| Compound | Space group | System | Theory | Remark | Result |
|---|---|---|---|---|---|
| tetragonal Mg3Te4Zn | I-42m, No. 121 | - | an independent-particle absorption spectrum (r2SCAN+rVV10, shifted to G0W0's gap) | - | calculated energy of the absorption threshold above the fundamental gap 0.02 eV; optical anisotropy Δn (589 nm) 0.000; optical constant n at 589 nm 2.39 |
| hexagonal LiPSr | P63/mmc, No. 194 | - | full matrix elements in PBEsol, on HSE06's bands | - | μe from full e–ph matrix elements 49 cm2/V·s |
| cubic Au2HfZn | Fm-3m, No. 225 | - | r2SCAN | - | magnetic moment per atom 0.00 μB per atom |
| orthorhombic BaK2SnTe4 | P21212, No. 18 | no spin | HSE06 | - | atomic volume 39.6 Å3/atom |
| Mg3MoN4 | Pmn21 | - | DD-r2SCANH with spin-orbit coupling | - | Eg^dir − Eg (DD-r2SCANH) 0.07 eV |
| triclinic CuO6V2 | P-1, No. 2 | - | HSE06, on the structure from r2SCAN+U | - | ε∞ 4.50 |
| orthorhombic BO3Tm | Ama2, No. 40 | - | HSE06 | 4f levels left out | calculated energy gap 6.41 eV |
| cubic IrMoTi2 | Fm-3m, No. 225 | (331) surface | r2SCAN | - | WF 4.11 eV |